DFT results

willemite-II Si3N4, at 8 GPa; vdW-DF-cx; calculated min. direct gap 4.170 eV [experimental value: Si3N4 (γ, spinel, Fd-3m) at ambient pressure: band gap = 5.05 eV]
wurtzite AlN [P63mc], +3.6% shear strain between [0001] and [11-20]; GLLB-SC; calculated min. direct gap 6.468 eV [experimental value: unstrained AlN (2H, P63mc): band gap = 6.2 eV (direct)]
VAsO5 [P-1], +3% biaxial strain in the (001) plane; r2SCANh; calculated min. direct gap 2.345 eV
ZrS2 [P-3m1], -1.5% biaxial strain in the (0001) plane, other dimensions held; B3LYP; calculated min. direct gap 2.640 eV
Ba8Sb4OH2 [I4/mmm], -2.4% biaxial strain in the (001) plane; DFT (PBEsol); calculated min. direct gap 0.412 eV
CsScMo2O8 [P-3m1]; DFT-LDA; calculated min. direct gap 3.501 eV
cubic K3Bi; DFT (PBEsol); calculated min. direct gap 0.252 eV
zincblende ZnS [F-43m]; r2SCAN0; calculated min. direct gap 4.457 eV [experimental value: band gap = 3.84 eV (β, zincblende)]